PBEsol on HSE06 geometries gives a substitutional carbon impurity at the aluminum site next to a substitutional yttrium impurity at the aluminum site in alpha-Al₂O₃ (q = 0, S = 1/2, approximately C1 symmetry) a combined contribution of all aluminum atoms to the net spin magnetisation of 0.06 electrons, a combined contribution of all carbon atoms to the net spin magnetisation of 0.61 electrons, a combined contribution of all oxygen atoms to the net spin magnetisation of 0.32 electrons and a combined contribution of all yttrium atoms to the net spin magnetisation of 0.01 electrons. PBEsol on HSE06 geometries predicts that a substitutional yttrium impurity at the aluminum site next to a vacant nitrogen site in wurtzite AlN (-1 charge state, spin-1, near-Cs symmetry) (remark: the ground state is unsure) has a combined contribution of all aluminum atoms to the net spin magnetisation of 1.02 electrons, a combined contribution of all nitrogen atoms to the net spin magnetisation of 0.51 electrons and a combined contribution of all yttrium atoms to the net spin magnetisation of 0.47 electrons. r2SCAN on HSE06 geometries predicts that a substitutional aluminum impurity at the hafnium site next to hydrogen at an interstitial site in ferroelectric orthorhombic HfO₂ (q = +1, S = 1/2, approximately C1 symmetry) (remark: a lower, rearranged state exists; the electron may be partly the host's own) has a combined contribution of all aluminum atoms to the net spin magnetisation of 0.00 electrons, a combined contribution of all hydrogen atoms to the net spin magnetisation of 0.00 electrons, a combined contribution of all hafnium atoms to the net spin magnetisation of -0.03 electrons and a combined contribution of all oxygen atoms to the net spin magnetisation of 1.03 electrons. HSE06 predicts that Al on Ga's site next to Cd on Ga's site in wurtzite GaN in P63mc (charge 0, spin 1/2, about Cs symmetry) has a combined contribution of all aluminum atoms to the net spin magnetisation of 0.00 electrons, a combined contribution of all cadmium atoms to the net spin magnetisation of 0.04 electrons, a combined contribution of all gallium atoms to the net spin magnetisation of -0.02 electrons and a combined contribution of all nitrogen atoms to the net spin magnetisation of 0.98 electrons. PBEsol on HSE06 geometries predicts that a substitutional aluminum impurity at the titanium site next to hydrogen at an interstitial site in anatase TiO₂ in #141 (charge state +1, total spin 1/2, point group approx. Cs) (remark: a lower, rearranged state exists) has a combined contribution of all aluminum atoms to the net spin magnetisation of -0.01 electrons, a combined contribution of all hydrogen atoms to the net spin magnetisation of 0.00 electrons, a combined contribution of all oxygen atoms to the net spin magnetisation of 1.05 electrons and a combined contribution of all titanium atoms to the net spin magnetisation of -0.04 electrons. PBEsol on HSE06 geometries gives Al on Si's site next to P on Si's site in HfSiO4 in I41/amd (charge +1, spin 1/2, about Cs symmetry) a combined contribution of all aluminum atoms to the net spin magnetisation of -0.01 electrons, a combined contribution of all hafnium atoms to the net spin magnetisation of -0.03 electrons, a combined contribution of all oxygen atoms to the net spin magnetisation of 1.04 electrons, a combined contribution of all phosphorus atoms to the net spin magnetisation of 0.00 electrons and a combined contribution of all silicon atoms to the net spin magnetisation of -0.01 electrons. DD-PBE0 on HSE06 geometries predicts that a substitutional aluminum impurity at the lanthanum site next to a vacant oxygen site in hexagonal La₂O₃ in #164 (S = 1/2 center of charge +1 and roughly Cs symmetry, on the O site coordinated by 6 La at 2.73 Å on average) has a combined contribution of all aluminum atoms to the net spin magnetisation of 0.01 electrons, a combined contribution of all lanthanum atoms to the net spin magnetisation of 0.70 electrons and a combined contribution of all oxygen atoms to the net spin magnetisation of 0.29 electrons. DD-PBE0 on HSE06 geometries gives a substitutional aluminum impurity at the hafnium site next to a substitutional tungsten impurity at the hafnium site in HfZrO₄ in #7 (polar orthorhombic polymorph, (001) planes occupied alternately by hafnium and zirconium, defect with net charge -2, electron spin 3/2 and symmetry close to C1) a combined contribution of all aluminum atoms to the net spin magnetisation of 0.00 electrons, a combined contribution of all hafnium atoms to the net spin magnetisation of 0.04 electrons, a combined contribution of all oxygen atoms to the net spin magnetisation of 0.64 electrons, a combined contribution of all tungsten atoms to the net spin magnetisation of 2.19 electrons and a combined contribution of all zirconium atoms to the net spin magnetisation of 0.14 electrons. HSE06 predicts that a substitutional aluminum impurity at the yttrium site next to a substitutional calcium impurity at the yttrium site in cubic Y₂O₃ in #206 (net charge 0, electron spin 1/2, host Y sites with 6 bonds to O averaging 2.28 Å and 6 averaging 2.28 Å, symmetry close to C1) (remark: a lower, rearranged state exists) has a combined contribution of all aluminum atoms to the net spin magnetisation of -0.01 electrons, a combined contribution of all calcium atoms to the net spin magnetisation of 0.00 electrons, a combined contribution of all oxygen atoms to the net spin magnetisation of 1.03 electrons and a combined contribution of all yttrium atoms to the net spin magnetisation of -0.02 electrons.